DFT results

Task: estimate the DFT code (r2SCAN) result for gallium-doped Si–8% Ge alloy grown at 900 °C with a dopant concentration of 10^20.11 cm⁻³ (remark: in holes, at the solubility limit).
Answer: log₁₀(doping limit/cm⁻³) 20.21

Task: estimate the DFT code (r2SCAN) result for GaAs:Zn (N_Zn = 10^20.55 cm⁻³, T<sub>growth</sub> = 800 °C, anion share = 0.7) (remark: in holes, at the solubility limit).
Answer: log₁₀(doping limit/cm⁻³) 20.67

Task: estimate the VASP (PBEsol with hybrid band edges) result for SnSe:Tl ([Tl] = 10^20.2 cm⁻³, growth temperature 500 °C, anion share 1) (remark: in holes, at the solubility limit).
Answer: log₁₀(doping limit/cm⁻³) 20.43

Task: estimate the DFT code (r2SCAN) result for Al-doped 4H-SiC (N_Al = 10^20.1 cm⁻³, T<sub>growth</sub> = 2200 °C, anion share = 0.8) (remark: in holes, at the solubility limit).
Answer: log₁₀(doping limit/cm⁻³) 20.62

Task: estimate the DFT code (r2SCAN) result for ZnTe, doped with 10^16.75 cm⁻³ P, grown at 700 °C with anion share 0.4 (remark: in holes, at the solubility limit).
Answer: log₁₀(doping limit/cm⁻³) 19.84

Task: estimate the DFT code (r2SCAN) result for GaAs:Be (N_Be = 10^17 cm⁻³, T<sub>growth</sub> = 750 °C, anion share = 0) (remark: in holes, at the solubility limit).
Answer: log₁₀(doping limit/cm⁻³) 19.59

Task: estimate the VASP (PBEsol) result for WS2, doped with 10^20.7 cm⁻³ Nb, grown at 1100 °C with anion share 0.8 (remark: in holes, at the solubility limit).
Answer: log₁₀(doping limit/cm⁻³) 20.93

Task: estimate the VASP (PBEsol with hybrid band edges) result for Ge:Ga ([Ga] = 10^20.37 cm⁻³) grown at 900 °C (remark: in holes, at the solubility limit).
Answer: log₁₀(doping limit/cm⁻³) 20.67

Task: estimate the DFT code (r2SCAN) result for GaSb, doped with 10^19.38 cm⁻³ Zn, grown at 400 °C with anion share 0.6 and 10^−1 bar of hydrogen, annealed at 400 °C (remark: in holes, at the solubility limit).
Answer: log₁₀(doping limit/cm⁻³) 20.58

Q: What does VASP (PBEsol) give for Si:Ga ([Ga] = 10^18.8 cm⁻³) grown at 950 °C (remark: in holes, at the solubility limit)?
A: The log₁₀(doping limit/cm⁻³) is 19.97.

Task: estimate the VASP (PBEsol with hybrid band edges) result for silicon–germanium containing 35% germanium and 10^20.2 aluminum atoms/cm³, annealed at 300 °C following growth at 600 °C in a hydrogen ambient of 10^−1 bar (remark: in holes, at the solubility limit).
Answer: log₁₀(doping limit/cm⁻³) 18.70

Q: What does VASP (PBEsol with hybrid band edges) give for BP with 40% BAs, doped with 10^16.8 cm⁻³ Ge, grown at 900 °C with anion share 0 and 10^−3 bar of hydrogen, annealed at 575 °C (remark: in holes, at the solubility limit)?
A: The log₁₀(doping limit/cm⁻³) is 17.41.

Task: estimate the VASP (PBEsol with hybrid band edges) result for sodium-doped SnSe with a dopant concentration of 10^19.8 cm⁻³, grown at 400 °C with anion share 1 and a hydrogen partial pressure of 10^−3 bar (remark: in holes, at the solubility limit).
Answer: log₁₀(doping limit/cm⁻³) 19.78

Task: estimate the DFT code (r2SCAN) result for GaAs with a GaP content of 40% and beryllium doping of 10^17.9 cm⁻³, for a growth temperature of 600 °C and an anion share of 0.4 (remark: in holes, at the solubility limit).
Answer: log₁₀(doping limit/cm⁻³) 19.92

Task: estimate the VASP (PBEsol with hybrid band edges) result for SnS:Ag ([Ag] = 10^15 cm⁻³, growth temperature 700 °C, anion share 1) (remark: in holes, at the solubility limit).
Answer: log₁₀(doping limit/cm⁻³) 20.00

Task: estimate the DFT code (r2SCAN) result for MoSe<sub>2</sub>:Nb (N_Nb = 10^19.6 cm⁻³, T<sub>growth</sub> = 600 °C, anion share = 0) (remark: in holes, at the solubility limit).
Answer: log₁₀(doping limit/cm⁻³) 20.05

Q: What does VASP (PBEsol) give for CdTe:P (N_P = 10^17.9 cm⁻³, T<sub>growth</sub> = 700 °C, anion share = 0.1) (remark: in holes, at the solubility limit)?
A: The log₁₀(doping limit/cm⁻³) is 19.23.

Q: What does our DFT code (r2SCAN) give for ZnS with 50% ZnSe, doped with 10^17 cm⁻³ Na, grown at 775 °C with anion share 1 and 10^−1 bar of hydrogen, annealed at 500 °C (remark: hydrogen from H2 or its compound with the anion, whichever gives it the lower chemical potential; in holes, at the solubility limit)?
A: The log₁₀(doping limit/cm⁻³) is 17.38.

Q: What does HSE (25% exact exchange in Si, 33% in Ge) defect energies in mass action give for Ge with 37% Si, doped with 10^19.95 cm⁻³ Ga, grown at 800 °C (remark: in holes, at the solubility limit)?
A: The log₁₀(doping limit/cm⁻³) is 20.31.

Task: estimate the HSE (33% exact exchange) defect energies with mass action result for CuGaSe2, doped with 10^20.4 cm⁻³ Zn, grown at 900 °C with anion share 1 and copper share 1 (remark: in holes, at the solubility limit).
Answer: log₁₀(doping limit/cm⁻³) 19.96

Q: What does VASP (PBEsol with hybrid band edges) give for a 4H-SiC crystal grown in hydrogen (10^−1 bar, 2000 °C, anion share 0.5) with Al incorporated at 10^20.4 cm⁻³ and then heat-treated at 1200 °C (remark: hydrogen from H2 or its compound with the anion, whichever gives it the lower chemical potential; in holes, at the solubility limit)?
A: The log₁₀(doping limit/cm⁻³) is 17.29.

Task: estimate the DFT code (r2SCAN) result for InSe:P (N_P = 10^17.45 cm⁻³, T<sub>growth</sub> = 650 °C, anion share = 1) (remark: in holes, at the solubility limit).
Answer: log₁₀(doping limit/cm⁻³) 16.83

Q: What does HSE (25% exact exchange, 33% in cubic BN) defect energies in mass action give for 1700 °C-grown diamond (C) B-doped to 10^20.1 cm⁻³ (remark: in holes, at the solubility limit)?
A: The log₁₀(doping limit/cm⁻³) is 18.43.

Task: estimate the HSE (33% exact exchange) defect energies in mass action result for ZnTe:As (N_As = 10^17.1 cm⁻³, T<sub>growth</sub> = 700 °C, anion share = 0.5) (remark: in holes, at the solubility limit).
Answer: log₁₀(doping limit/cm⁻³) 18.57